Simulation summary

| compound | case | theory | remark | harmonic wavenumber of the guest with the glass held still (highest mode) [cm-1] | harmonic wavenumber of the guest with the glass held still (2nd highest mode) [cm-1] | harmonic wavenumber of the guest with the glass held still (3rd highest mode) [cm-1] | harmonic wavenumber of the guest with the glass held still (4th highest mode) [cm-1] | harmonic wavenumber of the guest with the glass held still (5th highest mode) [cm-1] | harmonic wavenumber of the guest with the glass held still (6th highest mode) [cm-1] |
|---|---|---|---|---|---|---|---|---|---|
| non-crystalline SiO$_{2}$ | one HF molecule, at one cell's lowest site, centred 2.49 Å from the nearest atom of the undisturbed glass, closest contact H to O 1.60 Å, at rest | r2SCAN+rVV10 | a learned potential made the glass | 3420 | 820 | 680 | 240 | 160 | 80 |
| Si$_{36}$F$_{8}$O$_{68}$ model of FSG (SiOF) containing 7 atom % F | one NO molecule, at one cell's lowest site, centred 3.01 Å from the nearest atom of the undisturbed glass, closest contact N to F 2.92 Å, at rest | r2SCAN+rVV10 | the glass is a bond-switching model; the search can miss sites where the gas takes an electron or reacts | 1970 | 130 | 70 | 60 | 50 | 50 |